Calculated properties

the formation of RuF4* and SiH3F* from RuF5* and SiH3* on the Ru/Si-terminated (110) facet of CsCl-structured RuSi was studied in RPBE//rev-vdW-DF2 (remark: the saddle has no imaginary mode on a rigid slab; further bonds break past the saddle), where its activation energy Ea (reference: reactants adsorbed separately) equals 1.50 eV.
The Al vacancy in Ni2Al3 (P-3m1) was studied in RPBE + transition-state theory with r2SCAN vibrations (remark: the same calculation in r2SCAN missed its lab check on diffusion in compounds), where its log10 of the defect diffusivity in the basal plane in cm²/s at 300 °C equals -7.5.
An F atom (bonded to 3 Ru of the surface) of reacted NF3 (split into FN (on Ru) and 2 × F (on Ru)) on Ru(0001), with a quarter layer of O in hcp hollows (2×2) (coverage 0.99 per nm²) was studied in PBEsol ΔSCF on r2SCAN+rVV10 geometries (remark: not checked against measurements; other products may be lower), where its F 1s binding energy shift relative to F bonded to N in gas-phase NF3 (work function of the adsorbate-free surface added) equals -6.29 eV.
An interstitial H atom in monoclinic hafnium dioxide (P21/c) (charge 0, spin 1/2, about C1 symmetry, nucleus: O with 3 Hf at 2.04 to 2.14 Å and 1 H at 2.20 Å, 2.2 Å from the atom with the most spin) was studied in r2SCAN on HSE06 geometries (remark: this charge is never the stable one; in a test radical the isotropic part was over 25% off the all-electron value), where its ¹⁷O Fermi contact term equals -22.8 MHz and its anisotropic ¹⁷O hyperfine coupling constant b (A∥ = a + 2b) equals -10.8 MHz.
Within HSE06 on r2SCAN geometries, an O atom (bonded to 2 Ga and 1 Zn; 3.12 Å from the defect) at an O vacancy holding one H (charge -1; as H on metal; the missing O was bonded to 2 Ga and 1 Zn; nearest metals Ga at 1.6 Å, Zn at 1.7 Å, Ga at 2.1 Å, Ga at 3.1 Å and Zn at 3.5 Å) in amorphous InGaZnO4 cooled from the melt at 3 K/ps (remark: such values missed their lab check; a learned potential made the glass; it may ionize in a larger cell; metals trap two of the electrons, and in HSE06 such forms are almost never as stable as charge +1) is found to have a C_Q (e²qQ/h) of ¹⁷O of 5.58 MHz.
vacancy-compensated Zn-doped HfO2 (monoclinic, P21/c) with 9.38% Zn on cation sites and 4.69% vacancies on O sites (stress-free, one quasi-random Hf29Zn3O61 cell) was studied in DFT-r2SCAN (remark: not checked against measurements), where its tr(ε∞)/3 equals 4.44.
Within r2SCAN+rVV10, pseudomorphic Zn/Pd(100) (2 monolayers) (remark: the slab's magnetism may be an artefact) is found to have an E_vac − EF of 4.23 eV, a minimum first-layer–substrate Pd distance of 2.57 Å, a Bader charge q per atom, first atomic layer of 0.30 e and an absolute Hirshfeld spin moment per atom of the top layer of 0.00 Bohr magnetons.
Within DFT-r2SCAN, a Ga atom (bonded to 4 O at 1.82 to 1.89 Å) (the 2nd highest in coupling of 3 such) in a-In–Ga–Zn–O with cation ratio In:Ga:Zn = 1:3:2 (defect-free, quenched sample 1) (remark: such values missed their lab check; a learned potential made the glass) is found to have a NQCC C_Q for Ga-71 of 19.4 MHz and an electric field gradient asymmetry parameter of 0.39.